Computed values

| Crystal | Space group | System | Functional | Remark | Surface energy σ [J/m^2] |
|---|---|---|---|---|---|
| Bi2Ca(001) surface | Cmcm | 9.0 Å film | DFT (LDA) | doubtful: it includes the strain energy of another functional's geometry | 0.6 |